Calculated properties

[r²SCAN] Al4CO4 (Cmc21), point defect Ge_C, 1 of 6 replaced: lattice constant a = 5.813 Å, lattice constant b = 8.611 Å, lattice constant c = 9.243 Å, mean distance from the doped site to its 4 nearest neighbours = 2.278 Å, change in volume per atom = 3.839 %
[HSE] YFeF6 (Fm-3m): lattice constant a = 8.211 Å, density = 3.104 g/cm³, mean distance to the nearest neighbour = 1.963 Å, shortest distance between two atoms = 1.934 Å